1. wurtzite AlN (space group P63mc), substitutional Ce impurity at the Al site (Ce_Al), neutral, 1 unpaired electron, 1e20 defects/cm³, averaged over directions: PBEsol (partly with r2SCAN force constants) + T-matrix and Boltzmann transport (remark: the same calculation in r2SCAN missed its lab check; leaves out scattering by the defect's spin or reorientation; sensitive to a small gap between the defect's levels) LTC at 300 K with a 20 nm boundary MFP 27.0 W m⁻¹ K⁻¹, LTC at 300 K with a 100 nm boundary MFP 52.6 W m⁻¹ K⁻¹, LTC at 300 K with a 1000 nm boundary MFP 75.0 W m⁻¹ K⁻¹
2. zircon-type HfSiO4, Ti–H defect pair (Ti_Hf–H_i), in its lowest form at each charge: DD-r2SCAN (remark: not checked against measurements) relaxation volume for q = +1, EF at the VBM -4.3 Å3, charge-state +1 relaxation volume, Fermi level pinned to the conduction band edge -0.4 Å3, gradient of formation energy against tensile biaxial strain, (001) plane, charge +1, p-type limit (EF at VBM) 98 meV/%, dE_f/dε for uniaxial stress ∥ [100] (ε > 0 in tension, q = +1, EF = E_VBM, min. over orientations) 2 meV/%, max ∂E_form/∂ε for [100] uniaxial stress, tension positive, maximum taken over orientations, charge state q = +1, εF = VBM 90 meV/%
3. the gas-phase abstraction RhH(CO)4 + Br → Rh(CO)4 + HBr: ωB97X-D3(BJ) molar reaction entropy ΔrS at T = 298 K and p = 1 bar 29.5 J/(mol K), zero-point energy correction to the reaction enthalpy -8.0 kJ mol⁻¹
4. amorphous Ga-Zn-O with Ga:Zn = 2:1, O atom (bonded to 3 Ga; 3.81 Å from the defect) at interstitial H (charge -1; as H on metal; nearest metals Zn at 1.7 Å, Ga at 1.7 Å, Ga at 3.2 Å, Ga at 3.3 Å and Ga at 3.4 Å): r2SCAN (remark: not checked against measurements; a learned potential made the glass; usually not the lowest form at this charge; includes a lasting rearrangement of the glass; without the cell's charged background, about 0.2 eV higher per unit of positive charge; with the core hole its sign may differ) initial-state ΔBE(O 1s) vs. the O mean in the defect-free film 0.33 eV, O 1s binding energy shift in the initial-state approximation, relative to the same atom without the defect -0.04 eV
5. rock-salt MgO, substitutional La impurity at the Mg site (La_Mg), charge +1: HSE06 (partly with r2SCAN force constants) + T-matrix (remark: not checked against measurements; the defect's scattering is probably a little low; a charged defect's resonance can depend on the cell's size) lowest resonant phonon-scattering frequency, sharp or broad, from the scattering phase shifts 3.8 THz
6. Mo3Si (space group Pm-3n), interstitial Pd diffusion: PBEsol on r2SCAN geometries (remark: not checked against measurements) barrier to long-range 3D migration 1.37 eV, formation energy of the highest transition state for Pd migration, referenced to bulk Pd 7.26 eV
7. homogeneous gas reaction in which RuCl4 and Zn(C2H5)2 swap ligands to yield Ru(C2H5)Cl3 and Zn(C2H5)Cl: ωB97X-D3(BJ) (remark: a ground state's spin is unsure) d(Ru-Cl) for the reacting bond of reactant 1 2.16 angstrom, Ru–Cl Mayer bond order in the first reactant (reacting bond) 1.10, Hirshfeld charge of Ru in the first reactant 0.51 e
8. splitting of surface-bound AlH(CH3)2 into surface-bound Al(CH3)2 and H on the Al/Ir-terminated (110) face of IrAl already carrying 2.9 CH2CHCH2 adsorbates per square nanometer, 1.02 nm² cell: optB88-vdW//rev-vdW-DF2 (remark: the same calculation in rev-vdW-DF2 missed its lab check on clean surfaces' barriers; an earlier saddle may be higher; the clean surface's value is doubtful) transition-state destabilization relative to the clean surface, both energies referenced to the gas (positive = less stable) 0.85 eV
9. bixbyite Sc2O3, Al–N defect pair (Al_Sc–N_O), charge +4, C1 symmetry, local vibrational mode: the 4th highest of 6 found about its light atoms, mainly a stretch of O-Al: r2SCAN (remark: its lab check passed, but had no case like this) harmonic wavenumber ν̃ 805 cm-1, harmonic frequency ω with an O atom 1.74 Å away from the defect's Al labeled as ¹⁸O instead of ¹⁶O 779 cm-1
10. amorphous multicomponent oxide with In, Ga and Zn cations in a mole ratio of 1:3:6, O atom (bonded to 1 Ga and 3 Zn; 2.93 Å from the defect) at an O vacancy holding two H (charge 0; as two H on metals; the missing O was bonded to 1 Ga and 3 Zn; nearest metals Ga at 1.6 Å, Zn at 2.1 Å, Zn at 2.2 Å, Zn at 2.7 Å and Zn at 3.4 Å): HSE06 on r2SCAN geometries (remark: such values missed their lab check; a learned potential made the glass) ¹⁷O quadrupolar coupling constant C_Q -2.79 MHz
11. α-cristobalite SiO2(101) slab with 4.9 single Si–OH groups per square nanometer of surface, reaction O-H* + Al(OMe)3 → O-Al(OMe)2* + MeOH (first ligand exchange), 1.63 nm² cell: r2SCAN+rVV10 (remark: charges from the smooth valence density) Bader charge on the reacting Al atom in the transition state 2.48 e
12. corundum (Al2O3), C–Ga defect pair (C_Al–Ga_Al), charge +3, spin 1, about C1 symmetry, nucleus: O with 4 Al at 1.87 to 2.07 Å, 2.44 Å from the atom with the most spin: PBEsol on HSE06 geometries ¹⁷O Fermi contact term -7.06 MHz, anisotropic ¹⁷O hyperfine coupling constant b (A∥ = a + 2b) -15.9 MHz, N↑ − N↓ in the atom's Voronoi cell 0.196 electrons